Within PBE0-D3(BJ), the gas-phase reaction Ir(MeCp)(chd) + H2O → Ir(OH)(chd) + MeCpH (chd: 1,3-cyclohexadiene) (remark: not checked against measurements) is found to have a ΔH(298 K) of reaction of 188.8 kJ mol⁻¹ and a ΔS_rxn at 298 K and 1 bar of 44 J/(mol K).
Within rev-vdW-DF2, CH3CC adsorbed on Si-terminated tetragonal MoSi2(112) (remark: the surface itself rearranges) is found to have a q_Bader(ads) of -2.22 e, an adsorbate-induced work function change, one adsorbate per 1.24 nm² of -0.15 eV and a highest harmonic vibrational frequency of the adsorbate of 2979 cm^-1.
the reaction Rh(hfac)(CO)2* → Rh(CF3C(O)CC(CF3)O)(CO)2* + H* on Rh(111) (hfac: hexafluoroacetylacetonate) was studied in harmonic transition-state theory on optB88-vdW//rev-vdW-DF2 (remark: the same calculation in rev-vdW-DF2 missed its lab check on barriers), where its log10 k_fwd (s⁻¹) at 200 °C equals -0.9, its log10 k_fwd (s⁻¹) at 300 °C equals 1.6, its log10 k_fwd (s⁻¹) at 400 °C equals 3.4, its 300 °C reverse rate constant per site at unit coverages, log10(k/s⁻¹) equals 3.6 and its log10 of the reactive sticking coefficient at 300 °C equals 0.0.
Within PBEsol (partly with r2SCAN force constants) + T-matrix and Boltzmann transport, an indium-on-silicon substitution (In_Si) in beta-Si3N4 (1E20 defects/cm3 of charge -3, In shifted off its lattice site (interstitial-like, adjacent vacancy), no phonon scattering by carriers, direction-averaged) (remark: the same calculation in r2SCAN missed its lab check on dopants that give free carriers; the defect's scattering is probably a little low; this method makes the pure crystal's conductivity far too high; a defect's relative effect may be much too large) is found to have a κ_L reduction at 300 K of 69 %.
Within r2SCAN meta-GGA, O trapped at a vacancy in Os (P63/mmc) (vacancies in equilibrium, under 1 bar each of H2O and H2, if no compound forms) (remark: not checked against measurements) is found to have a log10 of the oxygen solubility (atoms per host atom) at 100 °C of -64.7, a log10 of the oxygen solubility (atoms per host atom) at 400 °C of -36.8 and a log10 of the oxygen solubility (atoms per host atom) at 800 °C of -23.6.
a single Co adatom on monolayer 1T-HfS2 was studied in transition-state theory on PBEsol with r2SCAN+rVV10's prefactor (remark: the same calculation in r2SCAN+rVV10 missed its lab check on barriers), where its per-path rate constant for hopping in the lowest-barrier direction at 25 °C equals 1.5e-08 s⁻¹, its per-path rate constant for hopping in the lowest-barrier direction at 100 °C equals 0.00020 s⁻¹, its per-path rate constant for hopping in the lowest-barrier direction at 250 °C equals 10 s⁻¹ and its per-path rate constant for hopping in the lowest-barrier direction at 400 °C equals 4100 s⁻¹.
The reaction Si-N + HCl → Si-Cl + H-N of one molecule with one Si-N bond in hydrogenated amorphous silicon carbon nitride (SiCN:H) with 39 at.% H (model composition Si36N22C28H54) (N bound to 3 Si is displaced from Si with 3 N and 1 C ligands, at a single representative 1.77 Å bond forming Si–N–Si angles of 118° and 122°) was studied in PBE0-D3(BJ) on r2SCAN+rVV10 geometries (remark: barely checked against measurements; the glass is a bond-switching model; probably about 0.2 eV too low, to judge by coupled cluster on molecules; the highest of 2 saddles; the molecule is no longer intact at the start), where its transition-state energy above the molecule's lowest state beside the bond equals 0.80 eV.
Within HSE06 hybrid DFT, O on N's site in h-BN (P63/mmc) (at the measured lattice, charge 0, spin 1/2, about Cs symmetry, nucleus: N with 3 B at 1.44 Å, 3.16 Å from the atom with the most spin) is found to have a net p-electron spin within the atom's projector augmented-wave sphere of 0.016 electrons.
Within r2SCAN-D4//ωB97X-D3(BJ), fragmentation of the vapor-phase pyridine complex NiCl2(C5H5N) on electron capture into Cl⁻ and NiCl(C5H5N) (py: pyridine) (remark: not checked against measurements) is found to have a thermochemical threshold at 0 K of -0.03 eV.
An O atom (bonded to 1 Ga and 3 Zn; 3.92 Å from the defect) at interstitial H (charge +1; as a hydroxyl; nearest metals Zn at 2.3 Å, Zn at 2.3 Å, In at 2.6 Å, Ga at 2.8 Å and In at 3.0 Å) in a-In–Ga–Zn–O with cation ratio In:Ga:Zn = 2:1:1 was studied in HSE06 on r2SCAN geometries (remark: such values missed their lab check; a learned potential made the glass), where its ¹⁷O quadrupole coupling constant (C_Q) equals -2.80 MHz.
Within r2SCAN ΔSCF, an In atom (with a share of the trapped electrons; neighbours O at 2.16, 2.22, 2.25, 2.27 and 2.61 Å; nearest metal In at 2.73 Å; 5.83 Å from the defect) at an O vacancy holding one H (charge -1; as H on metal; the missing O was bonded to 3 In and 1 Zn; nearest metals Zn at 1.6 Å, In at 2.1 Å, In at 2.2 Å, In at 3.6 Å and In at 3.7 Å) in a-In–Ga–Zn–O with cation ratio In:Ga:Zn = 4:1:1 (remark: not checked against measurements; a learned potential made the glass; it may ionize in a larger cell; metals trap two of the electrons, and in HSE06 such forms are almost never as stable as charge +1; includes a lasting rearrangement of the glass; without the cell's charged background, about 0.2 eV higher per unit of positive charge) is found to have an E_B(In 3d) − ⟨E_B(In 3d, defect-free film)⟩ of -0.15 eV.
Within r2SCAN+rVV10, Si2H6 on F-terminated wurtzite ZnO(10-10), 11.9 F per nm² (adsorbed without dissociation, 0.75/nm²) (remark: the surface is metastable, as it has a lower form; at best metastable, as a reacted form is lower in r2SCAN+rVV10) is found to have an adsorption-induced vacuum level shift of -0.35 eV.